r²SCAN with HSE06 band edges run on Mg5CdS6 (space group C2/m), Li on Mg's site, site 4g at 0 0.33 0, in the growth that favours it most (remark: further charges may be stable) finished: formation energy with Fermi level in mid gap = -0.30 eV
r²SCAN with HSE06 band edges run on rock salt calcium oxide (space group Fm-3m), native Ca interstitial, in the growth that favours it most (remark: further charges may be stable) finished: formation energy with Fermi level in mid gap = 4.21 eV
DFT-r2SCAN run on LaMgCu2 (space group P63/mmc), (10-11) surface, ending in La over Cu finished: work function = 2.4 eV
DFT-HSE06 run on HfZrO4 (HZO) (space group Pc), Hf-site La adjacent to Zr-site Al, an ordered alloy (remark: the host may rearrange around Al_Zr–La_Hf(0)) finished: transition level above valence band (0/-2) = 1.53 eV, transition level below conduction band (0/-2) = 4.06 eV
DFT-HSE06 run on NaErS2 (space group R-3m), interstitial Na (remark: 4f levels left out) finished: transition level above valence band (+1/0) = 3.20 eV, transition level below conduction band (+1/0) = 0.05 eV
DFT-HSE06 run on 4H-silicon carbide, C monovacancy adjacent to C-site S finished: binding energy (positive if they attract) (S_C(+2) + v_C(+1) → S_C–v_C(+3)) = -0.22 eV, binding energy (positive if they attract) (S_C(+2) + v_C(0) → S_C–v_C(+2)) = 0.97 eV, binding energy (positive if they attract) (S_C(+1) + v_C(0) → S_C–v_C(+1)) = 2.04 eV, binding energy (positive if they attract) (S_C(+1) + v_C(-1) → S_C–v_C(0)) = 3.08 eV
DFT-r2SCAN run on La6SnBi (space group P4/mmm), (101)-oriented surface, outermost layer LaBi, subsurface 2 La finished: work function = 3.1 eV
r²SCAN with HSE06 band edges run on Dy2O3 (dysprosium oxide) (space group Ia-3), O-site H, in the growth that favours it most finished: formation energy with Fermi level in mid gap = -1.20 eV
r²SCAN+rVV10 with HSE06 band edges run on CdGa4Sb4Se (space group R3m), Ga-on-Cd antisite, in the growth that favours it most finished: formation energy with Fermi level at valence band top (charge +1) = 0.23 eV, formation energy with Fermi level at valence band top (charge 0) = 1.02 eV, formation energy with Fermi level at valence band top (charge -1) = 1.87 eV
r²SCAN with HSE06 band edges run on AuSbO3 (space group C2/m), F on O's site, site 4i at 0.45 0 0.68, in equilibrium with the phases into which the crystal would decompose (remark: further charges may be stable; The perfect crystal gains by a distortion that a defect or a carrier set off in another calculation, so it is probably unstable at 0 K, and these numbers are for the undistorted form) finished: formation energy with Fermi level at valence band top (charge +1) = 1.06 eV
DFT-r2SCAN run on Y4IrIn (space group F-43m), neutral In monovacancy, In-rich finished: formation energy = 2.6 eV
r²SCAN with HSE06 band edges run on NaLi3SiO4 (space group I4_1/a), native O interstitial, in the growth that favours it most finished: formation energy with Fermi level at valence band top (charge +1) = 1.45 eV, formation energy with Fermi level at valence band top (charge 0) = 2.42 eV, formation energy with Fermi level at valence band top (charge -1) = 5.45 eV, formation energy with Fermi level at valence band top (charge -2) = 9.65 eV
r²SCAN+rVV10 run on BaZnBi2 (space group I4/mmm), neutral Zn monovacancy, Zn-rich finished: formation energy = 0.5 eV
r²SCAN+rVV10 run on MgZnSe2 (space group P-4m2), neutral Zn monovacancy, Zn-rich finished: formation energy = 4.3 eV
r²SCAN with HSE06 band edges run on Cu2InAlSe4 (space group I-42m), Cu-site Co, in the growth that favours it most (remark: further charges may be stable) finished: formation energy with Fermi level in mid gap = 0.09 eV
DFT-r2SCAN run on orthorhombic potassium dihydrogen phosphate, (110)-oriented surface, outermost layer H, subsurface HO2, from the bulk band edges finished: ionization energy = 7.1 eV
DFT-r2SCAN run on SrMgPdSn2 (space group P4/nmm), (101)-oriented surface, outermost layer Sr, subsurface MgSn finished: tensile surface stress averaged over directions = 0.6 N/m
r²SCAN+rVV10 with HSE06 band edges run on MgCdSe2 (space group R3m), Cd-on-Mg antisite, in the growth that favours it most finished: formation energy with Fermi level at valence band top (charge 0) = -0.03 eV
DFT-r2SCAN run on BexAg1−xSe (x = 0.933) (space group F-43m), statistically disordered mixed crystal (remark: Its Ag was calculated without spin, though such an ion may have a moment. In our three tests the state with spin was the lower, so these values may be a wrong state's) finished: mixing energy = 24.8 meV/atom, interaction parameter = 0.796 eV per shared site, density = 4.44 g/cm³, volume above Vegard's law = -0.1 %
DFT-r2SCAN run on BaRh2(P2O7)2 (space group P-1), (010)-oriented surface, outermost layer a half layer of Ba, subsurface O, from the bulk band edges finished: ionization energy = 5.3 eV
DFT-r2SCAN run on Cu2Si (space group Immm), (011)-oriented surface, outermost layer Cu, subsurface Si finished: work function = 4.2 eV
DFT-r2SCAN run on MnAl10 (space group Fd-3m), (111) surface, ending in 3 Al over MnAl3 finished: work function = 4.3 eV
DFT-HSE06 run on monoclinic hafnium oxide, Hf-site W adjacent to O-site C (remark: some electrons of C_O–W_Hf(-4) may be the host's own; C_O–W_Hf can rearrange into a lower defect) finished: binding energy (positive if they attract) (C_O(-2) + W_Hf(-1) + e⁻ → C_O–W_Hf(-4)) = -0.11 eV
r²SCAN with HSE06 band edges run on BaAlNbO5 (space group C2/c), O monovacancy, site 8f at 0.2 0.43 0.9 (remark: further charges may be stable) finished: transition level above valence band (+2/+1) = 3.71 eV, transition level below conduction band (+2/+1) = 0.78 eV